DFT results

SrPd2As2 (P4/mmm, #123) by r²SCAN → density 7.40 g/cm³, energy above competing phases 18 meV/atom, cohesive energy 3.97 eV/atom, states at Fermi level 0.26 per eV per atom
M'-LuTaO4 (P2/c) by r²SCAN → density 9.77 g/cm³, energy above competing phases -64 meV/atom, cohesive energy 7.47 eV/atom [experiment: LuTaO4 (phase not stated): density = 9.75 g/cm³]